Computed values

crystal, case, functional, remark, "trap energy E_T − E_V for the -3/-4 transition, with E_V of 4H-SiC [eV]"
a C vacancy near the interface of SiO2 on 4H-SiC(11-20), "0.8 Å into the 4H-SiC from interface 2, at a site bonded to 1 O + 3 Si", HISS, one site in one model; not converged with the cell's size; a charge may be bound only by the small cell; an unsure charge correction; the same calculation in HSE06 missed its lab check, 3.61